Simulation summary

At the r2SCAN+rVV10 level, a neutral Mn-on-Mg antisite in a sheet of Mg2MnCl6 (27-atom cell) shows a CBM depth below vacuum of 3.77 eV.
According to DFT-HSE06, the LiLa2O3H(010) surface (Immm, No. 71) (7.5 Å film) has a CBM depth below vacuum of 1.13 eV.
At the DFT-HSE06 level, the RbBi2Br7(100) surface (P-1, No. 2) (14.7 Å film) shows a CBM depth below vacuum of 3.94 eV.
According to DFT-r2SCAN, the Y4N2Te3(010) surface (C2/m, No. 12) (4.0 Å film) has a CBM depth below vacuum of 3.27 eV.
According to HISS+SOC, the cubic barium calcium tungsten oxide(110) surface (5.9 Å film) has a CBM depth below vacuum of 1.94 eV.
According to DFT-PBEsol, the pyrite-type lithium superoxide(001) surface (9.6 Å film) has a CBM depth below vacuum of 4.52 eV.
At the r2SCAN+D3(BJ) level, an ultrathin sheet of CdZn2Se3 (P21/m, No. 11) (1 layer) shows a CBM depth below vacuum of 3.68 eV.
According to HISS, a (001) slab of Pb2O3 (dilead trioxide) (P21/c, No. 14) (10.8 Å film) has a CBM depth below vacuum of 4.37 eV.
According to optB86b-vdW, a (010) slab of SrSiO3 (strontium metasilicate) (Pna21, No. 33) (16.9 Å film) has a CBM depth below vacuum of 1.96 eV.
According to mBEEF, the NaBaAgSnSe4(100) surface (I-4, No. 82) (11.1 Å film) has a CBM depth below vacuum of 4.18 eV.
At the DFT (LDA) level, a (11-20) slab of CuGaTe2 (copper gallium ditelluride) (P3m1, No. 156) (4.2 Å film) shows a CBM depth below vacuum of 3.56 eV.
At the DFT-HSE06 level, the (100) surface of Pb3S2Se (Immm) (4.2 Å film) shows a CBM depth below vacuum of 2.86 eV.
According to HISS, a (100)-oriented film of Ba2Cu2O3 (about 13 Å thick (on the ordered crystal's own axes)) has a CBM depth below vacuum of 1.11 eV.
According to DFT (LDA), the 2H-YCuO2(11-20) surface (P63/mmc, No. 194) (3.5 Å film) has a CBM depth below vacuum of 2.98 eV.
At the SCAN level, an ultrathin sheet of Ga4TeS3 (Cm, No. 8) (2 layers) (remark: doubtful) shows a CBM depth below vacuum of 3.58 eV.
According to DFT (LDA), the RbTlZn2Sb2(11-20) surface (P-3m1, No. 164) (9.0 Å film) has a CBM depth below vacuum of 3.18 eV.
According to PBEsol+U, the (110) surface of TiRuO3 (P21/m) (10.8 Å film) has a CBM depth below vacuum of 4.24 eV.
At the MVS level, the ScAgSe2(10-10) surface (P-3m1, No. 164) (13.4 Å film) shows a CBM depth below vacuum of 4.53 eV.
At the DFT-HSE06 level, the GaAl2As3(100) surface (Pmn21, No. 31) (4.0 Å film) shows a CBM depth below vacuum of 3.47 eV.
At the DFT-HSE06 level, the Rb2PoBr6(111) surface (Fm-3m, No. 225) (6.2 Å film) shows a CBM depth below vacuum of 3.43 eV.
According to r2SCAN+SOC, the (001) surface of TiSe2 (Fd-3m) (12.6 Å film) has a CBM depth below vacuum of 5.58 eV.
At the DFT-HSE06 level, a (110) slab of perite (PbBiO2Cl) (15.3 Å film) shows a CBM depth below vacuum of 2.68 eV.
At the DFT-PBEsol level, the (010) surface of CaLa2HfO6 (P21/c) (11.9 Å film) shows a CBM depth below vacuum of 2.02 eV.
At the DFT-HSE06 level, a (100) film of BaAl2S4 (about 8 Å thick (on the ordered crystal's own axes), with O for the outermost S) shows a CBM depth below vacuum of 2.09 eV.